Within RPBE on rescaled r²SCAN geometries, a suspended (110)-oriented film, 0.68 nm in thickness, of iridium [Fm-3m] (thickness: 5 atomic layers, adsorbate: H (ordered, top side only), coverage: 9.5 atoms/nm²) (remark: functionals differ widely on its moments) is found to have a density of states at the Fermi level (per atom of the conductor) of 1.73 states/(eV atom).
A suspended (110)-oriented film, 1.71 nm in thickness, of nickel disilicide [Fm-3m] (9-layer slab) was studied in PBEsol on rescaled r²SCAN geometries, where its density of states at the Fermi level equals 0.318 states/(eV atom).
Within PBEsol + non-self-consistent spin-orbit coupling on rescaled r²SCAN geometries, a suspended (110)-oriented film, 1.81 nm in thickness, of moly disilicide [I4/mmm] (8-layer slab) is found to have a density of states at the Fermi level of 0.350 states/(eV atom).
A free-standing [100] NW (diameter 1.35 nm) of copper dialuminide [I4/mcm] (60-atom Al40Cu20 repeat unit) was studied in RPBE on rescaled r²SCAN geometries (remark: partly reconstructed from the ideal cut), where its density of states at the Fermi level equals 0.495 states/(eV atom).
H atoms dispersed at random in the lattice interstices of rhodium aluminide [Pm-3m] (6.1 for every 100 atomic sites of the perfect crystal) was studied in r²SCAN on PBEsol geometries, where its density of states at the Fermi level equals 0.34 states/(eV atom).
A free-standing [100] NW (diameter 0.65 nm) of niobium metal [Im-3m] (6 atoms per period) was studied in r2SCAN (remark: magnetic here, unlike the bulk, perhaps spuriously; functionals differ widely on its moments; its moments gain little, and may vanish with more k-points), where its density of states at the Fermi level equals 0.766 states/(eV atom).
Within RPBE on rescaled r²SCAN geometries, a suspended (001)-oriented film, 0.59 nm in thickness, of niobium monoarsenide [I4_1md] (thickness: 4 atomic layers, termination: asymmetric (Nb on top), adsorbate: F (ordered, top side only), coverage: 8.3 atoms/nm²) (remark: functionals differ widely on its moments) is found to have a density of states at the Fermi level (per atom of the conductor) of 0.718 states/(eV atom).
Within PBEsol on rescaled r²SCAN geometries, a suspended (110)-oriented film, 1.9 nm in thickness, of ruthenium monoaluminide [Pm-3m] (thickness: 9 atomic layers, adsorbate: N (ordered, top side only), coverage: 7.9 atoms/nm²) is found to have a density of states at the Fermi level (per atom of the conductor) of 0.897 states/(eV atom).
amorphous Ru65O35 (a-Ru65O35) (structure obtained by quenching the liquid) was studied in r²SCAN on PBEsol geometries (remark: not fully relaxed; a learned potential made the glass), where its density of states at the Fermi level equals 0.73 states/(eV atom).
Within LDA on PBEsol geometries, random substitution of silicon by chromium in trichromium silicide [Pm-3n] (6.2 defects per 100 lattice sites, i.e. 25% of the Si sublattice) is found to have a density of states at the Fermi level of 0.81 states/(eV atom).
A free-standing [100] NW (diameter 1.56 nm) of gold [Fm-3m] (45 atoms per period) was studied in r2SCAN, where its density of states at the Fermi level equals 0.234 states/(eV atom).
Within PBEsol on rescaled r²SCAN geometries, a free-standing [100] NW (diameter 1.03 nm) of aluminium [Fm-3m] (21 atoms per period) is found to have a density of states at the Fermi level of 0.762 states/(eV atom).
Random substitution of cobalt by silicon in cobalt disilicide [Fm-3m] (5.8 defects per 100 lattice sites, i.e. 17% of the Co sublattice) was studied in PBEsol, where its density of states at the Fermi level equals 0.28 states/(eV atom).
A free-standing 1.78 nm thick (110) film of Mo [Im-3m] (8 atomic layers) was studied in PBEsol + non-self-consistent spin-orbit coupling on rescaled r²SCAN geometries, where its density of states at the Fermi level equals 0.708 states/(eV atom).
O atoms dispersed at random in the lattice interstices of rhodium monosilicide [Pnma] (6.0 for every 100 atomic sites of the perfect crystal) was studied in PBEsol (remark: many defects may have changed form on relaxing), where its density of states at the Fermi level equals 0.34 states/(eV atom).
A suspended (0001)-oriented film, 4.12 nm in thickness, of tungsten monocarbide [P-6m2] (29 atomic planes, top and bottom surfaces terminated by tungsten) was studied in RPBE on rescaled r²SCAN geometries, where its density of states at the Fermi level equals 0.163 states/(eV atom).